low-cristobalite SiO2(101) (single-silanol coverage: 4.9 nm⁻²), band of the bend of OH bonded to Si (mixed with the Si-O stretch of OH bonded to Si; motion of the slab's own bonds; 2 modes per cell) at the reacting site before the step O-H* + HfCp2Me2 → O-Hf(C5H5)2Me* + CH4, 1.6 nm² surface cell / rev-vdW-DF2 (remark: such values missed their lab check in r2SCAN+rVV10) / ω_harm (intensity-weighted mean) 976 cm⁻¹